SiO2 (amorphous, surface OH: 4.1 nm⁻²), band of the bend of OH bonded to Si (mixed with the motion of the slab's own bonds; antisymmetric Si-O stretch of OH bonded to Si; the 2nd highest in wavenumber of 4 such; 2 modes per cell), 1.5 nm² per periodic cell by r2SCAN+rVV10 (remark: one small patch, and a learned potential made the glass) -> band composition (share of the assigned motion) 35 %
otherwise H-covered Si(110), band of the rock of GeH3 bonded to Si (mixed with the motion of the slab's own bonds; 2 modes per cell) at the reacting site after the step GeH4(g) → GeH3* + H* (at two bonded surface atoms (bare Si and bare Si)), 1.3 nm² cell by r2SCAN+rVV10 (remark: the product may have lower forms) -> band composition (share of the assigned motion) 65 %